## gaseous MoO2(NH2)(iPr-amd), name: amido(N,N'-diisopropylacetamidinato)dioxomolybdenum
ωB97M-V//ωB97X-D3(BJ) results
molybdenum 4d content of the orbital containing the added electron in the relaxed negative ion: 64 %
oxygen 2p content of the orbital containing the added electron in the relaxed negative ion: 19 %
weight of the relaxed anion's excess-electron orbital outside the span of the occupied free-atom shells: 5 %
root-mean-square radius of the excess electron's orbital at the optimized anion geometry: 1.6 Å